Computed values

The band of the O-H stretch of weakly hydrogen-bonded OH bonded to Al and Si (one mode per cell) at the reacting site after the step O-SiMe3* + AlMe2(OiPr) → O-AlMe(OiPr)* + SiMe4 (earlier: SiMe3(NMe2) binds at O-H and loses NMe2 as HNMe2) on Q³ α-cristobalite SiO2(101) surface (4.9 SiOH nm⁻²) (supercell cross-section 1.6 nm²) was studied in r²SCAN+rVV10 (remark: the product may have lower forms), where its mean length of the stretching bonds equals 0.974 Å, its Cartesian force constant between the bond's two atoms (along the bond) equals 44.7 eV/Å² and its hydrogen-bond length from H to O equals 2.40 Å.

Within LAK on r²SCAN geometries, an O atom (bonded to 2 In and 2 Zn; 2.84 Å from the defect) at an O vacancy holding one H (charge +1; as H on metal; the missing O was bonded to 3 In and 1 Zn; nearest metals In at 2.1 Å, Zn at 2.4 Å, In at 2.6 Å, In at 2.7 Å and In at 3.0 Å) in amorphous oxide of In and Zn in the atomic ratio 2:1 (remark: such values missed their lab check; a learned potential made the glass; includes a lasting rearrangement of the glass) is found to have a quadrupole coupling C_Q of ¹⁷O of -1.82 MHz.